Calculated properties

VASP (PBEsol, Makov-Payne) gives Al–VO pair (threefold O site) in 5-nm-thick HfO2 on 3-nm-thick SiO2 a binding energy Eb of 1.27 eV, a memory window ΔVth of 3.92 V, a log10 of the retention time in seconds of 3.10 and a common logarithm of the time to erase in seconds of -3.83.